DFT results

MS0 run on Ti2Au2AlTl [P-4m2] finished: formation energy referenced to the F4̄3m phases of TiAuAl and TiAuTl = -6.505 meV atom⁻¹